formula & space group & system & theory & remark & net spin moment [μ_B/atom] \\
\hline
NaFeSn2O6 & C2/c, No. 15 & (001) biaxial strain, ε = -0.8% & GGA-PBEsol & not the ground state & 0.50 \\
Fe2RhCo & Cmmm & +1.5% biaxial strain in the (100) plane, other dimensions held & GGA-PBE & - & 2.16 \\